## α-cristobalite SiO<sub>2</sub>(101) slab bearing 4.9 single silanols (≡Si-OH) per square nanometer of surface, band of the O-H stretch of OH bonded to Si (one mode per cell) at the reacting site after the step Al-O-H* + HfCl4 → Al-O-HfCl3* + HCl (earlier: AlMe3 monomer binds at O-H and loses Me as CH4, then H2O replaces the grafted group's Me with OH, releasing CH4 (twice)), simulation cell of 1.6 nm²
r²SCAN+rVV10 results
remark: such values missed their lab check in r2SCAN+rVV10; the product may have lower forms
harmonic vibrational wavenumber ν̃: 3818 cm-1
anharmonic wavenumber ν̃_anh (Morse approximation): 3632 cm-1
ν̃_harm with H replaced by ²H: 2780 cm-1